DFT results

L12 Mn₃Ge | r²SCAN | NN Mn–Ge separation: 2.69 angstrom | first-neighbor distance r(Mn–Mn): 2.69 angstrom
B19 WIr | r²SCAN | NN W–Ir separation: 2.72 angstrom
Mn3Ni2 (P4/mmm) | r²SCAN | NN Mn–Ni separation: 2.52 angstrom | first-neighbor distance r(Mn–Mn): 2.69 angstrom
Sr2ZrIrO6 (I4/m) | r²SCAN | NN Ir–O separation: 1.99 angstrom | NN Zr–O separation: 2.07 angstrom | NN Sr–O separation: 2.64 angstrom
CoAuO2 (R-3m) | r²SCAN+U | NN Co–O separation: 1.92 angstrom | NN Au–O separation: 2.09 angstrom
Na₃Ag₃W₂O₆F₆ (R-3) | r²SCAN | NN W–O separation: 1.78 angstrom | NN W–F separation: 2.07 angstrom | NN Ag–O separation: 2.27 angstrom | NN Na–F separation: 2.29 angstrom
AgIn2SbTe2 (I-4m2) | r²SCAN+rVV10 | NN Ag–Te separation: 2.77 angstrom | NN In–Sb separation: 2.81 angstrom
GdNi₂B₂C (I4/mmm) | r²SCAN | NN B–C separation: 1.49 angstrom | NN Ni–B separation: 2.08 angstrom | NN Gd–C separation: 2.52 angstrom
Sr₄Mn₃O₈Cl₂ (I4/mmm) | r²SCAN+U+rVV10 | NN Mn–O separation: 1.91 angstrom | NN Sr–O separation: 2.52 angstrom | NN Sr–Cl separation: 2.96 angstrom
Cu2Cr3GeS8 (R-3m) | r²SCAN | NN Cu–S separation: 2.26 angstrom | NN Cr–S separation: 2.39 angstrom | NN Ge–S separation: 2.42 angstrom
As₂TeSe₂ (R3m) | r²SCAN+rVV10 | NN As–Se separation: 2.64 angstrom | NN As–Te separation: 2.78 angstrom
CoPdF₆ (R-3) | r²SCAN+U | NN Pd–F separation: 1.93 angstrom | NN Co–F separation: 2.00 angstrom
Mg₃MoO₆ (R-3) | r²SCAN | NN Mo–O separation: 1.91 angstrom | NN Mg–O separation: 2.01 angstrom
CuMgO₂ (Cmme) | r²SCAN | NN Cu–O separation: 1.95 angstrom | NN Mg–O separation: 2.06 angstrom
GdS2 (P21/c) | r²SCAN | first-neighbor distance r(S–S): 2.14 angstrom | NN Gd–S separation: 2.79 angstrom
LiGaS2 (Pna21) | r²SCAN | NN Ga–S separation: 2.27 angstrom | NN Li–S separation: 2.42 angstrom
calcium ferrite-type CaAl₂O₄ | r²SCAN | NN Al–O separation: 1.89 angstrom | NN Ca–O separation: 2.31 angstrom
SnTaF₇ (P2₁/m) | r²SCAN | NN Ta–F separation: 1.88 angstrom | NN Sn–F separation: 2.19 angstrom
Pb₂O₃ (Pnma) | r²SCAN | NN Pb–O separation: 2.17 angstrom
HfGeS (P4/nmm) | r²SCAN | first-neighbor distance r(Ge–Ge): 2.56 angstrom | NN Hf–S separation: 2.70 angstrom
Ca₂Ir₂O₇ (Fd-3m) | r²SCAN | NN Ir–O separation: 1.95 angstrom | NN Ca–O separation: 2.21 angstrom
VO(OH)₂ (C2/c) | r²SCAN+U+rVV10 | NN O–H separation: 1.00 angstrom | NN V–O separation: 1.63 angstrom
BaCdP₂O₇ (P-1) | r²SCAN | NN P–O separation: 1.50 angstrom | NN Cd–O separation: 2.21 angstrom | NN Ba–O separation: 2.65 angstrom
KAu(NO₃)₄ (P2₁/c) | r²SCAN | NN N–O separation: 1.21 angstrom | NN Au–O separation: 2.01 angstrom | NN K–O separation: 2.75 angstrom
FeSb2O6 (P42/mnm) | r²SCAN+U | NN Sb–O separation: 1.99 angstrom | NN Fe–O separation: 2.07 angstrom
D022 NbPd₃ (I4/mmm) | r²SCAN | NN Nb–Pd separation: 2.76 angstrom | first-neighbor distance r(Pd–Pd): 2.76 angstrom
La₆TeO₁₂ (R-3) | r²SCAN | NN Te–O separation: 1.96 angstrom | NN La–O separation: 2.33 angstrom
LaBS₃ (Pna2₁) | r²SCAN | NN B–S separation: 1.80 angstrom | NN La–S separation: 2.92 angstrom
Mn2FeF6 (P42/mnm) | r²SCAN+U | NN Fe–F separation: 2.03 angstrom | NN Mn–F separation: 2.09 angstrom
NdTa₃O₉ (P2₁/m) | r²SCAN | NN Ta–O separation: 1.84 angstrom | NN Nd–O separation: 2.44 angstrom
MgBe₂Te₃ (Cc) | r²SCAN+rVV10 | NN Be–Te separation: 2.44 angstrom | NN Mg–Te separation: 2.74 angstrom
Ca₂ZnP₂ (Cmc2₁) | r²SCAN | NN Zn–P separation: 2.41 angstrom | NN Ca–P separation: 2.81 angstrom